r²SCAN+rVV10 run on La3ScAs4 in P6_3/mmc finished: density = 5.79 g/cm³, energy above competing phases = 158 meV/atom, cohesive energy = 5.26 eV/atom, states at Fermi level = 0.03 per eV per atom